First-principles data

Formula; Symmetry; System; Functional; Remark; Result
a-InGaZnO₄ at a low density of 5.24 g/cm³; -; "O atom (neighbours Ga at 1.78 Å (which has 4 O), Zn at 1.97 Å (4 O), Zn at 1.97 Å (3 O); 2.96 Å from the defect) at an O vacancy holding two H (charge 0; as two H on metals; the missing O was bonded to 2 Ga and 1 Zn; nearest metals Zn at 1.7 Å, Ga at 2.0 Å, Ga at 2.7 Å, Zn at 2.8 Å and Zn at 3.5 Å)"; LAK ΔSCF on r2SCAN geometries; "not checked against measurements; a learned potential made the glass; includes a lasting rearrangement of the glass"; core-level O 1s binding-energy shift (relative to its element's mean in the defect-free film) 0.23 eV
HF adsorbed on bare GaN(10-10); -; coverage 1.01 per nm², reacted: split into F (on Ga) and H (on N), 1 F-H bond opened; r2SCAN+rVV10; -; "shortest bond from adsorbate F to surface Ga 1.77 Å; shortest bond from adsorbate H to surface N 1.02 Å"
dissociative ionization of gaseous TeOCl₂ into TeCl₂ + O⁺ + 2 e⁻ by electron impact; -; -; ωB97M-V//ωB97X-D3(BJ); not checked against measurements; thermochemical threshold energy at 0 K 17.32 eV
AuAl; #11; (100) top surface, current in that plane and perpendicular to [010], single crystal with fully diffuse surfaces; r2SCAN + a Boltzmann size-effect model; "not checked against measurements; its bulk resistivity comes from a calculation that missed its lab check"; "square-wire resistivity at 295 K (5 nm wide) 19.8 μΩ cm; square-wire resistivity at 295 K (10 nm wide) 13.8 μΩ cm; square-wire resistivity at 295 K (20 nm wide) 10.8 μΩ cm"